{"formula": "α-Al2O3", "sg": "R-3c", "case": "C on Al's site next to C on Al's site, charge +2, atom: O with 1 C at 1.27 Å and 2 Al at 1.96 to 2.21 Å, 1.3 Å from the defect", "xc": "HSE06 ΔSCF on r2SCAN geometries", "remark": "such values missed their lab check", "O 1s core-electron binding energy shift (ΔCEBE) relative to the pristine lattice [eV]": 2.77}